Computed values

hexagonal Cs$_3$Bi$_2$V$_3$O$_{12}$ (space group P6$_3$, hexagonal) by r2SCAN -> ΔE$_f$ -2.2 eV per atom
tetragonal MgZn$_4$Be$_3$Te$_8$ (space group P$\bar{4}$, tetragonal) by HSEsol -> ΔE$_f$ -0.6 eV per atom
hexagonal TaC (space group P6$_3$/mmc, hexagonal) by r2SCAN+rVV10 -> ΔE$_f$ -0.7 eV per atom [measured: TaC (Fm-3m): formation enthalpy -143.09 kJ/mol (298 K)]
triclinic C$_{29}$H$_4$ (space group P$\bar{1}$, triclinic) by r2SCAN+rVV10 -> ΔE$_f$ 0.0 eV per atom
tetragonal Tl$_2$PbBi$_2$ (space group I4mm, tetragonal) by r2SCAN+rVV10 -> ΔE$_f$ 0.0 eV per atom
GeAsTe3 (space group R3m) by r2SCAN+rVV10 -> ΔE$_f$ 0.0 eV per atom
tetragonal NaAs (space group P4/mmm, tetragonal) by r2SCAN -> ΔE$_f$ -0.3 eV per atom [measured: NaAs (P212121): formation enthalpy -96.2 kJ/mol (single crystal, 298.15 K)]
rhombohedral Cu$_4$Al$_7$TiS$_{16}$ (space group R$\bar{3}$m, rhombohedral) by r2SCAN -> ΔE$_f$ -1.0 eV per atom
ThMn3CoP12 (space group R-3) by r2SCAN -> ΔE$_f$ -0.5 eV per atom
rock salt AlP by r2SCAN -> ΔE$_f$ -0.4 eV per atom [measured: AlP (zinc blende, F-43m): formation enthalpy -167 kJ/mol (298 K)]
orthorhombic TaW$_2$C$_2$N (space group Amm2, orthorhombic) by r2SCAN -> ΔE$_f$ -0.5 eV per atom
trigonal LiYMg$_2$Cd$_4$Te$_8$ (space group P$\bar{3}$m1, trigonal) by HSEsol -> ΔE$_f$ -0.9 eV per atom